amorphous InGaZnO4, reaction Ga-O + H2 → Ga-H + H-O of one molecule with one Ga-O bond, at one 2.13 Å bond picked for a low transition state, with the attacked Ga bonded to 5 O, and the leaving O to 2 Zn, 1 In and 1 Ga at angles of 93°, 121° and 129° to the bond / r2SCAN on r2SCAN+rVV10 geometries (remark: not checked against measurements; a learned potential made the glass; the search is unsure in glasses with a metal) / relative energy ΔE of the reactant complex (free gas + empty glass = 0): 0.64 eV
clean Mo(110), reaction Ru(tmm)(CO)3 → C7H5O3Ru* + H* (by C-H scission; Ru(tmm)(CO)3 = tricarbonyl(trimethylenemethane)ruthenium) at a full inhibitor layer of butanethiol (bound by BuSH → C4H9S* + ½ H2; 5.9 per nm²), less one molecule per cell,, 1.54 nm² cell / r2SCAN+rVV10 (remark: not checked against measurements; an unconfirmed saddle) / ETS relative to the separated reactants: 0.54 eV / ΔE‡ (from the adsorbed state): 0.88 eV / ETS(inhibited) − ETS(uninhibited), each at its best site: 5.72 eV
gas-phase reaction HfCpCl3 + Si(OH)(OSiH3)3 → Hf(OSi(OSiH3)3)Cl3 + CpH, second reactant: a molecular model of a lone silanol; surface modeled: silica / PW6B95-D3(BJ)//ωB97X-D3(BJ) (remark: not checked against measurements; another of the model's groups binds in the highest saddle, which may lie too low) / singlet TS enthalpy relative to isolated reactants (T = 298 K): 41.0 kJ mol⁻¹
SiF4 on chlorine-terminated monoclinic HfO2(-111) with terminal and bridging Cl densities of 2.3 and 6.9 per nm², coverage 0.76 per nm², intact / r2SCAN+rVV10 / surface preparation energy (distortion to the adsorption geometry): 0.00 eV / ΔE_def of the adsorbate: 0.01 eV / interaction energy between the deformed adsorbate and the deformed surface: -0.30 eV / nonlocal dispersion contribution to the adsorption energy: -0.17 eV / ZPE change on adsorption: 0.01 eV / highest harmonic vibrational frequency of the adsorbate: 1030 1/cm
CoCp(CO)2 adsorbed on a free monolayer of MoS2, coverage 0.72 per nm², intact / r2SCAN+rVV10 / surface preparation energy (distortion to the adsorption geometry): 0.00 eV / ΔE_def of the adsorbate: 0.00 eV / interaction energy between the deformed adsorbate and the deformed surface: -0.53 eV / nonlocal dispersion contribution to the adsorption energy: -0.40 eV
gallium zinc oxide (amorphous, 2 Ga per 1 Zn), O atom (neighbours Ga at 1.87 Å (which has 5 O), Ga at 1.92 Å (3 O), Zn at 1.93 Å (4 O); 3.07 Å from the defect) at an O vacancy (charge 0; the missing O was bonded to 3 Ga; nearest metals Ga at 1.6 Å, Ga at 1.7 Å, Ga at 2.4 Å, Ga at 2.8 Å and Zn at 3.1 Å) / HSE06 ΔSCF on r2SCAN geometries (remark: not checked against measurements; a learned potential made the glass; includes a lasting rearrangement of the glass) / O 1s BE shift vs. mean O BE of the defect-free film: -1.20 eV
the gas-phase reaction [BH2I]2 → 2 BH2I / PBE0-D3(BJ) (remark: not checked against measurements) / dissociation enthalpy at 298 K: 127.1 kJ mol⁻¹ / ΔS of reaction at T = 298 K and p = 1 bar: 171 J/(mol K)
N_S in free-standing monolayer penta-PdS2 / r2SCAN+rVV10 (remark: a lower bound, as the guest's own compounds aren't counted; not checked against measurements) / E_f (q = 0, S-rich, μ_N from N2 gas): 2.02 eV / E_f (q = 0, Pd-rich, μ_N from N2 gas): 1.70 eV
elementary step SiClN(CH3)2* → N(CH3)2* + SiCl* over the Si termination of C49-TiSi2(021) indexed with a < c < b / optB88-vdW//rev-vdW-DF2 (remark: not checked against measurements) / ΔE of reaction with adsorbates at infinite separation: -0.34 eV
hydrogenated a-SiCN containing 39 atom % H (Si36N22C28H54 supercell), reaction Si-C + CH3OH → Si-OCH3 + H-C of one molecule with one Si-C bond, at one 1.92 Å bond picked for a low transition state, with the attacked Si bonded to 2 N and 2 C, and the leaving C to 1 H and 3 Si at angles of 93°, 102° and 146° to the bond / r2SCAN+rVV10 (remark: this method missed its lab check on reaction energies; the glass is a bond-switching model) / ΔE_rxn (vs. free molecule + empty glass, negative = favourable): -1.11 eV
α-quartz SiO2(0001) with 9.7 geminal silanols per nm², Zr atom (bonded to 4 Cl, and to 2 O of the surface) of intact adsorbed ZrCl4, coverage 0.70 per nm² / r2SCAN ΔSCF on r2SCAN+rVV10 geometries (remark: not checked against measurements; less sure for a transition metal in a compound) / ΔBE(Zr 3d5/2) vs. gas-phase ZrCl4 (reference Zr bonded to 4 Cl): -1.27 eV / Zr 3d5/2 BE shift, initial-state part (reference: Zr bonded to 4 Cl in gas-phase ZrCl4): -0.51 eV / screening contribution to the Zr 3d5/2 binding energy shift with respect to Zr bound to 4 Cl atoms in gaseous ZrCl4: -0.76 eV
isolated Mo adatom on Rh(111) under 1.5% biaxial tensile strain / transition-state theory on RPBE with PBEsol's prefactor (remark: not checked against measurements) / surface-diffusion hop rate per path, lowest-barrier direction, 25 °C: 170000 s⁻¹ / surface-diffusion hop rate per path, lowest-barrier direction, 100 °C: 5e+06 s⁻¹ / surface-diffusion hop rate per path, lowest-barrier direction, 250 °C: 2.4e+08 s⁻¹ / surface-diffusion hop rate per path, lowest-barrier direction, 400 °C: 2e+09 s⁻¹
rhombohedral LiTaO3 (lithium tantalate) (R3c, No. 161), LiNbO3-type structure, in biaxial tension in (10-10), equal strains in the plane, free along its normal / PBEsol (remark: past the first instability in r2SCAN) / mean in-plane Cauchy stress at a biaxial strain of 6%: 12.2 GPa / mean in-plane Cauchy stress at a biaxial strain of 8%: 12.9 GPa / mean in-plane Cauchy stress at a biaxial strain of 9%: 12.8 GPa / mean in-plane Cauchy stress at a biaxial strain of 10%: 11.9 GPa
gas-phase ligand-exchange reaction CrO2Cl2 + AlH3 → CrH(O)2Cl + AlH2Cl / ωB97X-D3(BJ) (remark: a species has a lower, rearranged form) / new Cr–H bond length in the first product: 1.55 angstrom / Mayer bond order of the first product's new chromium–hydrogen bond: 0.83 / Cr Hirshfeld charge (first product): 0.69 e
amorphous TiO2 with 4.1 OH per nm², Hf(NO3)4 adsorbed, 1.46 nm² cell, gas at 10 Pa / transition-state theory on rev-vdW-DF2//r2SCAN+rVV10 (remark: not checked against measurements; one patch of a glass that a learned potential made) / log10 of the fractional coverage of physisorbed or chemisorbed intact molecules in equilibrium with the gas at 250 °C, not counting reactions: -3.4
Al adatom on Al/Sc-terminated C15 Al2Sc(110), ideal cut, lowest-energy termination / r²SCAN (remark: not checked against measurements; a lower path may exist; uses lower magnetic states in which it wasn't relaxed; this ideal face wouldn't be stable in equilibrium) / Vineyard attempt frequency across [-110]: 27 THz / magnitude of the imaginary frequency at the saddle point, across [-110]: 3.7 THz